Calculated properties

formula	symmetry	system	theory	remark	result
FrBe2BO3F2	R32	-	r2SCANh	-	calculated largest spacing between adjacent energy levels near the Fermi level 7.034 eV; calculated electronic gap between occupied and empty levels 7.034 eV
Zr$_{3}$TiTe$_{8}$	C2/m	$\mathrm{V_{Te}}^{0}$ (site 1 of 4), vs. pure elements, 24 atoms/cell	PET-MAD-S 1.6 (machine-learned potential)	doubtful: it includes the strain energy of another functional's geometry	energy of formation 2.33 eV
Ga2Te5	I4/m	Ir substituting for Ga, 1 in 8	DFT (LDA)	doubtful: it includes the strain energy of another functional's geometry	energy of substitution 2.32 eV
Mg$_{2}$RuPt$_{9}$	P4/mmm	$\mathrm{Ir_{Pt}}$ (site 3 of 4), 1/18 substitution	OFR2	-	mean density of states in a window of roughly ±0.4 eV centred on E$_{F}$ 0.954 states/eV per atom
Ga$_{4}$Al$_{4}$PAs$_{7}$	R3	$\mathrm{V_{As}}^{0}$ (site 1 of 3), 32 atoms/cell	DFT-HSE06	-	calculated largest spacing between adjacent energy levels near the Fermi level 0.344 eV; calculated electronic gap between occupied and empty levels 0.000 eV
MgRu$_{2}$Al$_{3}$	P4/mmm	(110) slab, 8.7 Å slab	r2SCAN+D3(BJ)-ATM+SOC	-	mean density of states in a window of roughly ±0.2 eV centred on E$_{F}$ 0.461 states/eV per atom
MnCo$_{8}$	I4/mmm	(001) slab, 5.2 Å slab	DFT-PBEsol	-	E$_{surf}$ 2.90 J/m²
Ni$_{6}$In$_{2}$SnSb	P-6m2	-	vdW-DF2	-	mean density of states in a window of roughly ±0.4 eV centred on E$_{F}$ 0.771 states/eV per atom
InAlAsSb	P3m1	(11-20) slab, 6.5 Å slab	DFT-HSE06	-	CBM depth below vacuum 4.25 eV
InSiS3	P-31m	-	r2SCAN+D3(BJ)	-	reciprocal of the direction-averaged inverse hole effective mass 1.630 m_0; arithmetic mean of the Voigt and Reuss shear moduli 20.44 GPa; E$_{Hill}$ 51.71 GPa; elastic tensor component C$_{11}$ 130.7 GPa; elastic tensor component C$_{12}$ 39.82 GPa; elastic tensor component C$_{13}$ 8.33 GPa
Sc$_{2}$Ni$_{2}$O$_{7}$	Fd-3m	$\mathrm{Pt_{Ni}}$, 1/8 substitution	DFT-r2SCAN	-	calculated largest spacing between adjacent energy levels near the Fermi level 0.704 eV; calculated electronic gap between occupied and empty levels 0.704 eV
Sc$_{2}$ZrNiAu$_{2}$Al$_{3}$	Amm2	(010) slab, 12.5 Å slab	DFT-PBEsol	-	mean density of states in a window of roughly ±0.2 eV centred on E$_{F}$ 0.697 states/eV per atom
Ba$_{2}$Pt$_{5}$Si	I4mm	$\mathrm{Ga_{Si}}$, 1/4 substitution	DFT-PBEsol	-	mean density of states in a window of roughly ±0.4 eV centred on E$_{F}$ 0.391 states/eV per atom
Pd$_{3}$Cu	-	(0001) film, t ≈ 9 Å, outermost Cu atoms replaced with Mn	DFT-HSE06	-	magnetic moment per atom 0.80 μB/atom
Fe$_{2}$Si (diiron silicide)	P-3m1	$\mathrm{Cd_{Si}}$, 1/12 substitution	DFT-PBEsol	-	cell length a 3.911 Å; unit-cell edge length c 4.810 Å; average bond length at the dopant site (8 nearest neighbors) 2.517 Å; per-atom volume change ΔV/V$_{0}$ 2.163 %
Zr$_{3}$Co$_{2}$Ga$_{4}$	P-6	$\mathrm{Mn_{Co}}$ (next to 3 Ga and 6 Zr), 1/6 substitution	DFT-HSE06	-	energy of substitution 1.71 eV
In (indium)	P6$_{3}$/m	$\mathrm{Pb_{In}}$ (8-fold site), 1/24 substitution	PET-OMat-S (machine-learned potential)	doubtful: the cells may differ in a second way, such as a distortion that only some of them made, so their differences needn't come from the stated change	energy of substitution -0.10 eV
ScTi$_{3}$In$_{3}$	P6$_{3}$/m	(0001) slab, 11.7 Å slab	MS0	-	mean density of states in a window of roughly ±0.2 eV centred on E$_{F}$ 0.956 states/eV per atom
Hf$_{2}$Ga$_{2}$Al	Fdd2	(100) slab, 9.3 Å slab	HSE03	-	E$_{vac}$ − E$_{F}$ 4.02 eV
YPdSn	P-62m	-	DFT-r2SCAN	-	formation energy per atom -1.00 eV/atom
Y12In3Al	P4/mmm	neutral In vacancy (site 1 of 2), 32-atom cell, from the pure elements	DFT-HSE06	doubtful: it includes the strain energy of another functional's geometry	energy of formation 4.09 eV
Zr$_{2}$TiO$_{6}$	P4$_{2}$/mnm	(001) slab, 14.1 Å slab	DFT-PBEsol	-	ionization potential 4.68 eV
Ti4ZnN2	Cmcm	neutral Ti vacancy (3-fold site), 42-atom cell	DFT-r2SCAN	-	mean density of states in a window of roughly ±0.4 eV centred on E$_{F}$ 0.476 states/eV per atom
fergusonite lanthanum niobate	C2/c	$\mathrm{Mo_{La}}$, 1/4 substitution	RS-DDH	-	calculated electronic gap between occupied and empty levels 3.212 eV; total magnetization of the cell 3 μB; maximum local spin moment 2.526 μB
Ni$_{3}$In	P6$_{3}$/mmc	(10-10) slab, 9.1 Å slab	PET-OMat-S (machine-learned potential)	-	E$_{surf}$ 1.28 J/m²
LaAg$_{4}$Zn	F-43m	$\mathrm{Sr_{La}}$, 1/4 substitution	DFT-r2SCAN	-	mean density of states in a window of roughly ±0.4 eV centred on E$_{F}$ 0.449 states/eV per atom
Mn$_{2}$Fe$_{2}$Ni$_{3}$	R3m	-	rVV10	doubtful: it includes the strain energy of another functional's geometry	formation energy per atom 0.13 eV/atom
Y$_{2}$MnSnO$_{6}$	R3	$\mathrm{V_{Sn}}^{0}$, 40 atoms/cell	MS0	-	total magnetization of the cell 16 μB; maximum local spin moment 4.277 μB
Ru$_{2}$NiAl$_{2}$	I4mm	-	DFT-r2SCAN	-	volume per atom 12.8 Å³ per atom
Sb$_{2}$SeTe$_{2}$	P2$_{1}$/m	sheet, 2 layers thick	HSE06+D3	-	CBM depth below vacuum 4.32 eV
PtPdSi$_{2}$	Pmc2$_{1}$	-	DFT-PBEsol	-	mean density of states in a window of roughly ±0.2 eV centred on E$_{F}$ 0.241 states/eV per atom
SrMg$_{2}$AuGa	I4mm	$\mathrm{Au_{Ga}}^{0}$, 25 atoms/cell	DFT-HSE06	-	mean density of states in a window of roughly ±0.4 eV centred on E$_{F}$ 0.454 states/eV per atom